{"formula": "zinc blende SiC", "case": "vacancy on the C sublattice (V_C), 3C polytype, charge +1, spin 1/2, about Cs symmetry, nucleus: Si with 4 C at 1.88 to 1.89 Å, 3.03 Å from the atom with the most spin, mean of 4 alike", "xc": "DD-PBE0 on HSE06 geometries", "Voronoi spin population of the atom [electrons]": 0.009}
{"formula": "amorphous In-Ga-Zn-O (In:Ga:Zn = 4:2:3)", "case": "Ga atom (bonded to 5 O at 1.86 to 2.13 Å), non-defective cell, melt-quench realization 3", "xc": "HSE06 on r2SCAN geometries", "remark": "such values missed their lab check; a learned potential made the glass", "⁷¹Ga quadrupolar coupling constant C_Q [MHz]": 14.9}
{"formula": "otherwise H-covered Si(001)-2×1", "case": "band of the skeletal bend at B bonded to two Cl and Si (mixed with the skeletal bend at Si bonded to B and three Si; motion of the slab's own bonds; one mode per cell) at the reacting site after the step BCl3(g) → BCl2* + Cl* (at the two atoms of one dimer (bare Si and bare Si)), 2.4 nm² cell", "xc": "r2SCAN+rVV10", "remark": "not checked against measurements; this method's intensities are noisy on Si and Ge, and weak ones by twofold or more; the product may have lower forms", "surface-normal component of the infrared intensity per cell [km/mol]": 0.5}
{"formula": "reaction InHCl2⁺(g) → InCl2(g) + H⁺(g)", "xc": "ωB97M-V//ωB97X-D3(BJ)", "remark": "not checked against measurements", "D(0 K) [eV]": 5.81}
{"formula": "BuNH2 adsorbed on bare Mo(110)", "case": "coverage 0.89 per nm², intact", "xc": "r2SCAN+rVV10", "length of the shortest adsorbate-to-surface N-Mo bond [Å]": 2.31, "largest change in d(C–N) from the free to the adsorbed molecule [Å]": 0.022, "largest Δd(C-C) on adsorption [Å]": -0.014, "largest change in d(C–H) from the free to the adsorbed molecule [Å]": 0.014}
{"formula": "a-HfO2 with Ru(0001) top and bottom electrodes", "case": "model's 6 Hf atoms bonded to five O and one Ru in the amorphous HfO2 in a stack", "xc": "PBEsol on r2SCAN geometries", "remark": "atoms' shifts narrowly missed their lab check; one small model of the interface; the stack has a lower, rebuilt form; the shift's zero is unsure by a few tenths of an eV; the frozen core made Hf's shifts 21% too large in test molecules", "mean initial-state ΔEB(Hf 4f) relative to the mean EB at 3–5.5 Å from the metal in amorphous HfO2 [eV]": -0.08, "lowest Hf 4f binding energy shift without final-state screening, with zero at the mean line in amorphous HfO2 at a distance of 3 to 5.5 Å from the metal [eV]": -0.40, "maximum initial-state Hf 4f binding energy minus the mean value in the amorphous HfO2 layer 3–5.5 Å from the metal [eV]": 0.28}
{"formula": "amorphous InGaZnO4 (cooled at 270 K/ps)", "case": "In atom (with a share of the trapped electrons; neighbours O at 2.09, 2.23, 2.31 and 2.59 Å; nearest metal Zn at 2.50 Å; 4.33 Å from the defect) at interstitial H (charge -1; as a hydroxyl; nearest metals Ga at 2.5 Å, Zn at 2.6 Å, Ga at 2.6 Å, In at 2.8 Å and Ga at 3.0 Å)", "xc": "LAK ΔSCF on r2SCAN geometries", "remark": "not checked against measurements; a learned potential made the glass; metals trap two of the electrons, and in HSE06 such forms are almost never as stable as charge +1; includes a lasting rearrangement of the glass; without the cell's charged background, about 0.2 eV higher per unit of positive charge", "In 3d chemical shift in binding energy, referenced to the average of all In sites in the defect-free film [eV]": -0.41}
{"formula": "CH3C(O)2CHC(CH3)O adsorbed on Cu(111)", "xc": "r2SCAN+rVV10//rev-vdW-DF2", "remark": "the same calculation in rev-vdW-DF2 missed its lab check", "formation energy relative to CH4(g), H2O(g) and H2(g) [eV]": 6.05}
{"formula": "alpha-quartz SiO2", "sg": "P3221", "case": "Mg on Si's site, in its lowest form at each charge", "xc": "HSEsol", "remark": "the supercell may bias an open shell's anisotropy; not checked against measurements", "lowest of the three principal elastic dipole components, charge -1, Fermi level pinned to the VBM (positive = lattice dilation) [eV]": -1.2, "intermediate principal value of the elastic dipole tensor (positive = expansive) for charge state -1, Fermi level at the VBM [eV]": 1.7, "largest eigenvalue of the defect force-dipole tensor at charge -1, with the Fermi level at the valence band edge (positive when the defect expands the lattice) [eV]": 6.6}
{"formula": "Hf0.5Zr0.5O2 with the monoclinic P21/c structure, Y acceptors on 12.5% of the cation sublattice, O-site vacancies (3.12%) providing charge compensation", "case": "unstressed, disorder represented by a single Hf14Zr14Y4O62 quasirandom cell", "xc": "HSE06 on r2SCAN+rVV10 geometries", "remark": "not checked against measurements", "calculated band gap (counting any defect levels) [eV]": 5.16}
{"formula": "two-atom system of uncharged Ru and Pb in free space", "case": "in the lowest electronic state located", "xc": "scalar-relativistic r2SCAN", "energy of the next electron configuration found above the lowest at 1.3 Å separation [eV]": 0.15, "energy of the next electron configuration found above the lowest at 1.4 Å separation [eV]": 0.62, "energy of the next electron configuration found above the lowest at 1.5 Å separation [eV]": 0.47, "energy of the next electron configuration found above the lowest at 1.6 Å separation [eV]": 0.23, "energy of the next electron configuration found above the lowest at 1.8 Å separation [eV]": 0.54, "energy of the next electron configuration found above the lowest at 2 Å separation [eV]": 0.35}
{"formula": "Y-doped wurtzite Al0.75Sc0.25N with Y on 2.08% of cation sites", "case": "zero stress, one Al35Sc12YN48 SQS supercell, coherent switching path through the planar layered-hexagonal structure", "xc": "HSE06 on r2SCAN+rVV10 geometries", "remark": "not checked against measurements", "energy barrier for polarization reversal [meV per formula unit]": 120.2}
{"formula": "(CH3)3CN* on W(110)", "case": "A = 1.14 nm²", "xc": "rev-vdW-DF2", "remark": "not checked against measurements; the surface itself rearranges; a forced packing, past saturation", "coverage-dependent average formation energy per adsorbate, θ = 4.4 nm⁻², relative to CH4, NH3 and H2 in the gas phase [eV]": 1.73}
{"formula": "Ni2Al3", "sg": "P-3m1", "case": "(0001) surface, outer planes as cut: Ni/Al/Ni/Al at depths of 0.0/0.7/1.4/2.4 Å, axes: 4.0 × 4.0 × 4.9 Å", "xc": "optB88-vdW//rev-vdW-DF2", "remark": "not checked against measurements", "work function [eV]": 4.83}
{"formula": "rutile TiO2/SnO2 (001) superlattice", "case": "3 and 3 cation planes in turn, stress-free, space group Amm2, the ideal rutile cell's axes a ≤ b, single domain at 0 K and fixed strain", "xc": "GGA-PBEsol", "remark": "the same calculation in r2SCAN+rVV10 missed its lab check; the cell is polar, so this may be a frozen ferroelectric's response; undoped rutile TiO2 comes out much too soft", "mean static dielectric constant ε0": 63.2, "total (electronic + ionic) out-of-plane dielectric constant": 25.7, "static dielectric tensor component εaa": 81.9, "b-axis static dielectric constant": 81.9, "static relative permittivity along the c axis": 25.7}
{"formula": "gas-phase reaction SiH2(CH3)2 → SiHCH3 + CH4", "xc": "rev-vdW-DF2//PBE0-D3(BJ)", "remark": "the same calculation in ωB97M-V missed its lab check on main-group barriers", "Eyring activation enthalpy at 298 K (single step) [kJ mol⁻¹]": 274.4}
{"formula": "unimolecular gas-phase decomposition of Si(OH) to Si + OH", "xc": "PBE0-D3(BJ)//ωB97X-D3(BJ)", "remark": "not checked against measurements", "bond cleavage energy at 0 K [eV]": 4.95}
{"formula": "amorphous In-Zn oxide (In:Zn = 1:1)", "case": "O atom (bonded to 3 In and 1 Zn; 2.62 Å from the defect) at interstitial H (charge -1; as H on metal; nearest metals Zn at 1.7 Å, In at 1.8 Å, Zn at 2.5 Å, In at 2.8 Å and Zn at 3.3 Å)", "xc": "r²SCAN", "remark": "not checked against measurements; a learned potential made the glass; usually not the lowest form at this charge; without the cell's charged background, about 0.2 eV higher per unit of positive charge; with the core hole its sign may differ", "O 1s binding energy shift without final-state effects, relative to the O average in the defect-free film [eV]": 0.06, "O 1s BE shift (initial state only, same atom, defective minus pristine) [eV]": -0.40}
{"formula": "gaseous CuF(OH)", "case": "name: fluoro(hydroxo)copper", "xc": "binary-encounter-Bethe (BEB) theory on Hartree-Fock orbitals with an ωB97M-V threshold", "remark": "not checked against measurements; Hartree-Fock's electronic state may differ from DFT's", "total electron ionization cross section at 100 eV [Å²]": 5.52, "total electron ionization cross section at 200 eV [Å²]": 5.16, "total electron ionization cross section at 500 eV [Å²]": 3.56, "total electron ionization cross section at 1000 eV [Å²]": 2.34}
{"formula": "hexagonal La2O3", "sg": "P-3m1, trigonal", "case": "oxygen divacancy (V_O–V_O), -3 charge state, total spin 3/2, 4-fold coordinated O site (mean O–La distance 2.39 Å) and 4-fold coordinated O site (mean O–La distance 2.39 Å), approximate point group C_2h", "xc": "HSE", "remark": "the ground state is unsure", "total spin population on the La atoms [electrons]": 1.98, "total spin population on the O atoms [electrons]": 1.02}
{"formula": "the gas-phase dissociative electron attachment e⁻ + TaCl4(dmae) → TaCl4⁻ + dmae", "case": "dmae: 2-dimethylaminoethoxo", "xc": "B2GP-PLYP-D3(BJ)//ωB97X-D3(BJ)", "remark": "not checked against measurements; the double hybrid and the other functionals disagree; a ground state's spin is unsure", "reaction threshold energy from thermochemistry at 0 K [eV]": 3.57}
{"formula": "gas-phase reaction Ru(tmm)(CO)2 + Si(NH2)(OSiH3)3 → RuH(NHSi(OSiH3)3)(tmm)(CO)2", "case": "second reactant: a molecular model of an amino group on oxide; surface modeled: silicon oxynitride; tmm: trimethylenemethane", "xc": "ωB97M-V//ωB97X-D3(BJ)", "remark": "not checked against measurements; the pair has a much lower bound form, so the molecule may stay on the site instead; a species has a lower, rearranged form; a species is a high-lying triplet, not what would really form", "ΔrH(298 K) [kJ mol⁻¹]": 141.7, "reaction Gibbs free energy (T = 100 °C, p = 1 bar) [kJ mol⁻¹]": 213.8, "reaction Gibbs free energy (T = 200 °C, p = 1 bar) [kJ mol⁻¹]": 233.5, "reaction Gibbs free energy (T = 300 °C, p = 1 bar) [kJ mol⁻¹]": 252.9, "reaction Gibbs free energy (T = 400 °C, p = 1 bar) [kJ mol⁻¹]": 272.2}
{"formula": "TiSi2", "sg": "Fddd", "case": "dissolved Co, rich limits set by the pure elements or spontaneous vacancies, ignoring other compounds", "xc": "RPBE on r2SCAN geometries", "remark": "not checked against measurements", "activation energy for interstitial diffusion at equilibrium under Ti-rich conditions, referenced to the most stable site [eV]": 2.01, "activation energy for interstitial diffusion at equilibrium under Si-rich conditions, referenced to the most stable site [eV]": 2.40}
{"formula": "clean Mo(110) compared with amorphous SiO2 with an OH density of 4.1 nm⁻²", "case": "initial uptake of HfCl4 after the inhibitor ethanol (100 Pa; a layer with a one-molecule gap in each cell wherever it stays), p_precursor = 10 Pa", "xc": "transition-state theory on rev-vdW-DF2//r2SCAN+rVV10 (no better than guessing on published processes)", "remark": "this method missed its lab check on sticking probabilities; first steps on ideal surfaces, not a film's selectivity; one patch of a glass that a learned potential made; the limits are for a further step that takes 1 s or no time; the slab has a lower form; this approach missed its lab check on selectivity; uptake on Mo(110) is rough", "lower bound on log10 of the ratio of uptake rates, Mo(110) to SiO2, at 150 °C": -12.9, "lower bound on log10 of the ratio of uptake rates, Mo(110) to SiO2, at 250 °C": -13.4, "lower bound on log10 of the ratio of uptake rates, Mo(110) to SiO2, at 350 °C": -13.3, "upper limit of log10 of the uptake rate on Mo(110) over that on SiO2 at 150 °C": -9.5, "upper limit of log10 of the uptake rate on Mo(110) over that on SiO2 at 250 °C": -8.0, "upper limit of log10 of the uptake rate on Mo(110) over that on SiO2 at 350 °C": -6.7}